DFT results

LaYS2 (P4/mmm)
functional: DFT (PBEsol)
lowest zone-center optical phonon frequency (negative if imaginary): 92.93 1/cm
ρ_ph(300 K) in the ab plane: 20.27 micro-ohm cm
phonon-limited electrical resistivity ρ_c at 300 K: 19.08 micro-ohm cm
electron-phonon coupling constant λ: 0.555
electronic mean free path ℓ at 300 K: 5.633 nm

Sr2RuTlO6 (Fm-3m)
functional: r2SCAN meta-GGA
remark: not the ground state
lowest zone-center optical phonon frequency (negative if imaginary): -198.3 1/cm

Hg3NI3 (Pm)
functional: r2SCAN meta-GGA
lowest zone-center optical phonon frequency (negative if imaginary): 14.91 1/cm

GaInS3 (Cmc2_1), -3% axial strain in the [100] direction
functional: DFT-LDA
lowest zone-center optical phonon frequency (negative if imaginary): 40.37 1/cm

Sn3Pb3Se2Te4 (C2/m)
functional: DFT (PBEsol)
lowest zone-center optical phonon frequency (negative if imaginary): 21.03 1/cm

In5N4Sb (R3m)
functional: r2SCAN meta-GGA
lowest zone-center optical phonon frequency (negative if imaginary): 19.31 1/cm

PbO (P63/mmc), on the lattice of BaO
functional: DFT-LDA
lowest zone-center optical phonon frequency (negative if imaginary): -208.2 1/cm

TaNbWMo3 (Pm)
functional: PET-OMat-S (machine-learned potential)
lowest zone-center optical phonon frequency (negative if imaginary): 113.4 1/cm